Crystal	System	Theory	Remark	Result
gas-phase reaction BCl3 + H2O → BCl2(OH) + HCl	-	transition-state theory on r2SCAN-D4//PBE0-D3(BJ)	not checked against measurements; the barrier from the reactants' complex may be much higher	log10 of the rate per molecule in s⁻¹ under 100 Pa of the co-reactant (200 °C) 0.0; log10 of the rate per molecule in s⁻¹ under 100 Pa of the co-reactant (300 °C) 0.6; log10 of the rate per molecule in s⁻¹ under 100 Pa of the co-reactant (400 °C) 1.0
bare TiSi₂(001) in the C54 phase	reaction Hf(NMe2)4 → Hf(NMe2)3* + NMe2* (Hf(NMe2)4 = tetrakis(dimethylamido)hafnium) at a full inhibitor layer of butanal (bound by butanal → C4H7O* + H*; 3.8 per nm²), less one molecule per cell,, 1.57 nm² supercell, gas pressure 10 Pa	transition-state theory on rev-vdW-DF2//r2SCAN+rVV10	not checked against measurements; from a constrained structure, not a true saddle; the inhibitors move aside, over an unknown barrier; the product can fall back, so it assumes a further step that takes 1 s; the slab has a lower form; with estimated vibrations	log10 of the net rate per site in s⁻¹, ignoring competing reactions (150 °C) -27.1; log10 of the net rate per site in s⁻¹, ignoring competing reactions (250 °C) -25.6; log10 of the net rate per site in s⁻¹, ignoring competing reactions (350 °C) -24.5